Computed values

Task: estimate the DFT-PBEsol result for the V-Ti-Re compound V$_{9}$Ti$_{2}$Re (Cmmm, orthorhombic) (+3% biaxial strain parallel to (010)).
Answer: min. optical phonon freq. at Γ (imag. as negative) 121.7 cm⁻¹